First-principles data

| Formula | Space group | Case | Method | Remark | Result |
|---|---|---|---|---|---|
| bare CoSi2(111), ending in a Si-Co-Si trilayer | - | surface Si atom (bonded to 3 Co and 3 Si, and to Cl of the adsorbate; level with the adsorbate-free surface's top heavy atom) beside reacted SiHCl3 (split into Cl2Si (on Co and Si), H (on Si) and Cl (on Co and Si)), coverage 0.91 per nm² | RPBE ΔSCF on r²SCAN+rVV10 geometries | its lab check passed, but had no case like this; other products may be lower | Si 2p3/2 core-level binding energy relative to E_F (calibrated against one experimental peak) 99.72 eV; Si 2p3/2 binding energy shift relative to the substrate peak 0.23 eV |
| aqueous cleavage of the Si-O bond of Si(OH)-O at a corner of the cage Si4O6, whose other corners bear H (a cluster model of SiO2) by HF2⁻ | - | 3 added explicit waters, c(etchant) = 1 mol/L, along the associative path | ωB97M-V/C-PCM//B3LYP-D4 | this method missed its lab check | ΔG_RC relative to isolated reactants (T = 25 °C) 14.8 kJ mol⁻¹; Gibbs free energy of the first transition state (Si-F bond formation) relative to the separated reactants at 25 °C 34.0 kJ mol⁻¹; G(adduct intermediate) − G(separated reactants) at 25 °C 12.9 kJ mol⁻¹; Gibbs free energy of TS2 (Si–O bond cleavage) relative to the separated reactants at 25 °C 24.4 kJ mol⁻¹; G(product complex) − G(separated reactants) at 25 °C -55.6 kJ mol⁻¹ |
| ZnO | - | Sb_Zn center, charge +2, spin 1/2, about C3v symmetry, nucleus: Zn with 4 O at 1.93 to 2.08 Å, 3.35 Å from the atom with the most spin, mean of 6 alike | DD-PBE0 on HSE06 geometries | this charge is never the stable one; the isotropic part lacks core polarization | ⁶⁷Zn isotropic hyperfine interaction A_iso 2.24 MHz; ⁶⁷Zn anisotropic hyperfine constant b (A∥ = a + 2b) 0.38 MHz |
| In-doped wurtzite GaN with In on 4.17% of cation sites | - | zero stress, one Ga₄₆In₂N₄₈ special quasirandom structure (SQS) | r2SCAN | not checked against measurements | lattice parameter a 3.199 Å; c-axis length 5.207 Å |
| amorphous In-Ga-Zn oxide (In:Ga:Zn = 1:3:2) | - | O atom (bonded to 1 In, 2 Ga and 1 Zn; 3.59 Å from the defect) at an O vacancy holding one H (charge +1; as H on metal; the missing O was bonded to 2 In, 1 Ga and 1 Zn; nearest metals In at 2.1 Å, In at 2.2 Å, Ga at 2.2 Å, Zn at 2.6 Å and Zn at 3.6 Å) | r2SCAN | such values missed their lab check; a learned potential made the glass | oxygen-17 quadrupolar coupling C_Q 2.57 MHz; quadrupolar asymmetry parameter η_Q 0.71 |
| surface reaction CH₃C(C)CHC(CH₃)CH₂O(ads) + O(ads) → CH₃C(C)CHC(CH₃)CHO(ads) + OH(ads) on Ru(0001) | - | - | rev-vdW-DF2 | - | C–H distance in the transition state, breaking bond 1.58 Å; H-O bond length in the transition state (forming bond) 1.11 Å; imaginary frequency of the transition state (magnitude, rigid slab) 1048 cm-1; q_Bader(ads) at the TS -1.71 e; ΔZPE‡ (forward) -0.18 eV |
| rearranged form of bare β-Ga2O3(010), after replacing 10.2 O per nm² by 2 F each | - | removal of one surface atom as GaF3(g), 1.37 nm² cell | rev-vdW-DF2//r²SCAN+rVV10 | not checked against measurements; a rebuilt layer, which a real surface needn't reach; an upper bound | energy cost of removal at the easiest site found, with any ligands abstracted from the surface 2.20 eV |
| few-layer WS₂ (N = 4, stacking order AbA BcB AbA BcB) | - | anion positions in capital letters, lowest atomic plane first | optB86b-vdW | not checked against measurements | absolute VBM position (referenced to the vacuum above) -5.375 eV; CBM energy referenced to the top-surface vacuum level -4.217 eV |
| Mo(acac)3/purge/O₂/purge/H₂/purge recipe for thermal ALD of Mo on Mo(110) | - | doses: 10 Pa for 2 s then 100 Pa for 10 s then 100 Pa for 10 s, with 5 s purges, acac: acetylacetonate | a mean-field microkinetic model on r²SCAN+rVV10//rev-vdW-DF2 (worse than guessing on published processes) | this model missed its lab check; the precursor already loosens a ligand as it lands; the model has no sink for the precursor's carbon, so any that stays limits growth; saturation is unsure, as dense layers rebuild the surface; self-limited growth, with solid MoO2 favoured | net growth per cycle (GPC) of Mo at 400 °C 0.34 atoms/nm² |
| single interstitial Mo atom in a-SiO₂ | - | E_F at midgap | DD-PBE0 on r²SCAN geometries | not checked against measurements; a learned potential made the glass | minimum-energy charge state q 2 e |
| near-interfacial V_O in an amorphous HfO₂/In₃GaZn₂O₈ bilayer, both layers amorphous | - | 2.5 Å from interface 1 in a-In₃GaZn₂O₈, coordinated by 3 In and 1 Zn | TASK | one site in one model; shallow levels aren't counted; a lower structure may be missing | stable charge state at the a-In₃GaZn₂O₈ VBM 2 e; stable charge state at the CBM of amorphous In₃GaZn₂O₈ 0.00 e |
| CF2 adsorbed on bare monoclinic HfO2(001) | - | coverage 0.95 per nm², reacted: split into CF (on Hf and O) and F (on Hf), 1 C-F bond opened | HSE06-D3//r²SCAN+rVV10 | not checked against measurements; the surface is metastable, as it has a lower form | adsorption energy with surface reaction, referenced to the gas-phase molecule (exothermic negative) -4.43 eV |
| (201)[010] symmetrical tilt grain boundary in C11b WSi₂ | - | - | PBEsol | not checked against measurements; a lower structure may exist | interfacial energy of the grain boundary 2.122 J m-2 |
| the reaction Al(CH3CH(CH2)CH3)2(Cp)* → Al(CH3CH(CH2)CH3)2* + (Cp)* on Al/Ir-terminated IrAl(110) | - | - | harmonic transition-state theory on RPBE//rev-vdW-DF2 | - | log10 of the forward rate constant in s⁻¹ at 200 °C 9.9; log10 of the forward rate constant in s⁻¹ at 300 °C 10.6; log10 of the forward rate constant in s⁻¹ at 400 °C 11.1; log10 of the reverse reaction rate per site in s⁻¹ at unit coverages and 300 °C 7.9; base-10 logarithm of the reactive sticking coefficient at 300 °C -4.4 |
| isolated Mn atom on substrate-free 1T-SnS₂ single layer with a cross-layer S vacancy pair on nearest-neighbour top and bottom sites | - | - | HSE06+rVV10 on r²SCAN+rVV10 geometries | not checked against measurements | barrier to cross the sheet from its landing position 1.64 eV |
| an extra In atom in hydrogenated amorphous silicon, with 10% H | - | mean over cells' lowest sites | r²SCAN+rVV10 on r²SCAN geometries | not checked against measurements; a learned potential made the glass; charge or spin leaves the guest in some cells; inside a band | (3+/+) defect level above the top of the valence band -0.30 eV |
| α-quartz SiO₂ | - | Te_O center, total spin moment of 1 μB in the +3 charge state and 2 μB in the +2 charge state | HSE06 | it has rearranged away from the named sites; an unsure charge correction; such energies were too low in their lab check | classical (Franck-Condon) emission energy for radiative electron capture at charge +3 4.86 eV; E_abs for hole photoemission to the valence band from q = +3 (vertical) 2.96 eV |
| gas-phase reaction Hf(N(CH3)2)4 + cyclo[NHSiH2NHSiH2] → Hf(NHSiH2NHSiH2N(CH3)2)(N(CH3)2)3 | - | second reactant: a molecular model of a silazane ring of two Si; surface modeled: silicon nitride | PBE0-D3(BJ)//ωB97X-D3(BJ) | not checked against measurements; the new group bends back onto the metal, which a surface may not allow; a structure keeps a stray imaginary mode; the bond is only partly broken in the product | ΔH of reaction at 298 K -130.8 kJ mol⁻¹ |
| low-density a-InGaZnO₄ (ρ = 4.75 g/cm³) | - | O atom (bonded to 2 In and 1 Zn; to 3 In and 1 Zn without the defect; 3.81 Å from the defect) at interstitial H (charge +1; as a hydroxyl; nearest metals In at 2.5 Å, In at 2.6 Å, In at 2.7 Å, Zn at 2.9 Å and Ga at 3.2 Å) | HSE06 on r²SCAN geometries | such values missed their lab check; a learned potential made the glass | oxygen-17 quadrupolar coupling C_Q 4.48 MHz |
| hexagonal In₃Lu₅ | P6₃/mcm | after r2SCAN structural relaxation | HSE06 | a lower, magnetic state may exist | G/A (ballistic) across (0001) 0.307 ×10¹⁵ S/m²; G/A (ballistic) across (10-10) 0.262 ×10¹⁵ S/m²; G/A (ballistic) across (11-20) 0.270 ×10¹⁵ S/m²; G/A (ballistic) across (10-11) 0.304 ×10¹⁵ S/m² |
| V_O+H complex in a-InZnO with In:Zn = 2:1 | - | -1 charge state, H coordinated to two Zn (1.70, 1.74 Å) and one In (2.39 Å), nearest O 2.74 Å from H | r2SCAN | a learned potential made the glass; this method's wavenumbers just missed their lab check | top harmonic frequency among the H vibrations 1342 cm-1; Bader atomic charge of H -0.46 e |
| the gas-phase dissociative electron attachment e⁻ + SbO2Br → SbOBr + O⁻ | - | - | PBE0-D3(BJ)//ωB97X-D3(BJ) | not checked against measurements | thermochemical reaction threshold ΔE(0 K) 0.77 eV |
| gas-phase dissociative ionization e⁻ + Si(CH2tBu)Cl3 → Si(CH2tBu)Cl2⁺ + Cl + 2 e⁻ | - | - | r²SCAN-D4//ωB97X-D3(BJ) | not checked against measurements | thermochemical reaction threshold ΔE(0 K) 11.55 eV |
| gas-phase dissociation TiCp(NH2)2⁺ → Ti(NH2)2 + Cp⁺ | - | - | ωB97M-V//ωB97X-D3(BJ) | not checked against measurements | dissociation energy (T = 0 K) 6.17 eV |